formula; space group; method; elastic constant C44 [GPa]; Poisson's ratio (Hill average); longitudinal speed of sound in a polycrystal [km/s]; transverse speed of sound in a polycrystal [km/s]; elastic Debye temperature [K]
Cd3In2O6; R3m, rhombohedral; SevenNet-l3i5 (machine-learned potential); 21.88; 0.399; 4.839; 1.986; 267.9
MgTiAuPd; F-43m; rVV10; 55.69; 0.354; 4.325; 2.056; 267.6
YSc3Pd4; P4/mmm, tetragonal; SevenNet-0 (machine-learned potential); 16.51; 0.438; 4.157; 1.384; 174.9
Ga2Te5; I4/m, tetragonal; GGA-PBEsol; 17.80; 0.160; 2.835; 1.803; 189.7